First-principles data

formula	symmetry	method	remark	result
BaCuScSe3	Cmcm	HSE06 + spin-orbit coupling	-	n_i(600 K) 6.2e+13 per cm³
rubidium tetrachloroaurate(III)	C2/c	r2SCAN + spin-orbit coupling	The holes are so heavy that they may hop rather than move in bands, which the calculation assumes	n_i(900 K) 4.3e+15 per cm³